Calculated properties

According to LDA, orthorhombic Ni1 Si1 V1 (space group Pnma, No. 62) (biaxially strained by -3% in the (010) plane) has an electronic DOS in a window of about ±0.4 eV centered on the Fermi energy of 0.835 states/eV per atom.